Calculated properties

Formula & Space group & Case & Theory & Remark & A$_{iso}$(¹⁷⁷Hf) [MHz] & Axial part (A∥ − A$_{iso}$)/2 of the ¹⁷⁷Hf hyperfine tensor [MHz] \\
\hline
monoclinic hafnium oxide & P2$_{1}$/c & Sc dopant on a Hf site complexed with a Cu interstitial (Sc$_{\mathrm{Hf}}$–Cu$_{\mathrm{i}}$), charge -1, spin 1/2, about C1 symmetry, nucleus: Hf with 7 O at 2.08 to 2.26 Å and 1 Cu at 2.68 Å, 2.68 Å from the atom with the most spin & PBEsol on HSE06 geometries & hardly checked against measurements for such a metal; this charge is never the stable one; the orbital term is left out, and may be large; the isotropic part lacks core polarization & -0.36 & 3.27 \\